{"formula": "•N≡Si2Ga dangling bond with an added H, near the interface of Si3N4 on polar-face Al0.25Ga0.75N", "case": "1.4 Å on the a-Si3N4 side of interface 1, Al0.25Ga0.75N(0001) metal face", "xc": "DFT-HSE06", "remark": "one site in one model; a metastable level; the glass itself may hold the carrier; a lower structure may be missing; the defect moves or rebonds away from this site; the carrier is trapped on other atoms nearby; this method missed its lab check", "transition level above valence band of Al0.25Ga0.75N (+1/0) [eV]": 0.88}
{"formula": "Ga-site vacancy close to the interface of SiO2 on the polar Al0.25Ga0.75N faces", "case": "IF 1, metal-face (0001) Al0.25Ga0.75N against SiO2, depth 3.2 Å in Al0.25Ga0.75N, NN: 4 N", "xc": "DFT-HSE06", "remark": "one site in one model; a broken-symmetry spin state; this method missed its lab check", "transition level above valence band of Al0.25Ga0.75N (+1/0) [eV]": 0.93, "transition level below conduction band of Al0.25Ga0.75N (+1/0) [eV]": 2.79, "transition level above valence band of amorphous SiO2 (+1/0) [eV]": 1.87, "transition level below conduction band of amorphous SiO2 (+1/0) [eV]": 5.60}
{"formula": "Ga vacancy near the interface of coherently strained Al0.25Ga0.75N on GaN(0001)", "case": "interface 1: Ga-polar GaN(0001) against Al0.25Ga0.75N, site 1.0 Å into GaN with 4 N neighbours", "xc": "DFT-HSE06", "remark": "one site in one model; this method missed its lab check", "transition level above valence band of Al0.25Ga0.75N (-1/-2) [eV]": 2.04, "transition level below conduction band of Al0.25Ga0.75N (-1/-2) [eV]": 1.68, "transition level above valence band of GaN (-2/-3) [eV]": 2.21, "transition level below conduction band of GaN (-2/-3) [eV]": 1.00, "transition level above valence band of Al0.25Ga0.75N (-2/-3) [eV]": 2.44, "transition level below conduction band of Al0.25Ga0.75N (-2/-3) [eV]": 1.28}